Computed values

H_i defect in amorphous In-Sn-Zn oxide, cation ratio In:Sn:Zn = 4:1:1, simulation cell of 150 atoms, sample ID 4 by HSE06 + transition-state theory with r2SCAN prefactors (remark: a learned potential made the glass; the activation energy is too high, to judge by measurements on In-Ga-Zn oxides) -> log₁₀ Dq (cm² s⁻¹), q = +1, at 100 °C -17.2, log₁₀ Dq (cm² s⁻¹), q = +1, at 200 °C -13.8, log₁₀ Dq (cm² s⁻¹), q = +1, at 300 °C -11.6, log₁₀ Dq (cm² s⁻¹), q = +1, at 400 °C -10.1
a-InGaZnO4:H_i, simulation cell of 168 atoms, sample ID 8 by HSE06 (relaxed in HSE06) + transition-state theory with r2SCAN prefactors (remark: a learned potential made the glass; the activation energy is too high, to judge by measurements; corrected for the glass's own relaxation) -> log₁₀ Dq (cm² s⁻¹), q = +1, at 100 °C -18.9, log₁₀ Dq (cm² s⁻¹), q = +1, at 200 °C -15.3
oxygen vacancy in amorphous mixed In–Ga oxide, metal ratio In:Ga = 3:1, simulation cell of 180 atoms, sample ID 5 by DD-PBE0 + transition-state theory with r2SCAN prefactors (remark: a learned potential made the glass; not checked against measurements; corrected for the glass's own relaxation) -> log₁₀ Dq (cm² s⁻¹), q = +2, at 100 °C -21.2, log₁₀ Dq (cm² s⁻¹), q = +2, at 200 °C -17.0
H_i defect in amorphous In-Ga-Sn oxide, cation ratio In:Ga:Sn = 4:1:1, simulation cell of 155 atoms, sample ID 5 by HSE06 + transition-state theory with r2SCAN prefactors (remark: a learned potential made the glass; the activation energy is too high, to judge by measurements on In-Ga-Zn oxides) -> log₁₀ Dq (cm² s⁻¹), q = +1, at 100 °C -20.2, log₁₀ Dq (cm² s⁻¹), q = +1, at 200 °C -16.2, log₁₀ Dq (cm² s⁻¹), q = +1, at 300 °C -13.6, log₁₀ Dq (cm² s⁻¹), q = +1, at 400 °C -11.7
H_i defect in amorphous In-Si oxide, cation ratio In:Si = 14:1, simulation cell of 152 atoms, sample ID 5 by r2SCAN + transition-state theory (remark: a learned potential made the glass; the activation energy is too high, to judge by measurements on In-Ga-Zn oxides) -> log₁₀ Dq (cm² s⁻¹), q = +1, at 100 °C -19.4, log₁₀ Dq (cm² s⁻¹), q = +1, at 200 °C -15.7, log₁₀ Dq (cm² s⁻¹), q = +1, at 300 °C -13.3, log₁₀ Dq (cm² s⁻¹), q = +1, at 400 °C -11.6